Calculated properties

formula & symmetry & system & functional & remark & result \\
\hline
LaLuY2O6 & Cm, monoclinic & (010) face, 5.5 Å film & r2SCAN & - & surface energy per unit area 1.6 J m⁻² \\
NiAs2O6 & P-31m, trigonal & (11-20) face, 4.9 Å film & PBE & - & largest local spin magnetic moment μ_spin 1.551 μ_B \\
Zn4S3Te & P3m1 & (11-20) surface, 5.9 Å film & RPBE & - & electron affinity 3.2 eV \\
SnPtS2Se2 & Pm & sheet, 2 layers & PBE+D3(BJ) & doubtful & E_vac − E_VBM 5.9 eV \\
ordered Mg0.5Zn0.5O & R3m, rhombohedral & manganese incorporated on the zinc sublattice, 1 in 7 & PBE & - & net spin magnetisation per cell 5.001 μ_B; largest local spin magnetic moment μ_spin 4.315 μ_B \\
WMo6 & C2/m, monoclinic & (100) face, 9.0 Å film & r2SCAN & - & E_vac − E_F 4.0 eV \\
MoAlB MAB phase & - & (001) face, 7.7 Å film & WC & - & E_vac − E_F 4.4 eV \\
ordered Mg0.5Zn0.5 & - & slab model of the (100) surface, about 8 Å thick ({11-20} on the underlying hexagonal axes), with Cd for the outermost Mg & AM05 & - & DOS near E_F (about ±0.2 eV) 0.358 states/eV per atom \\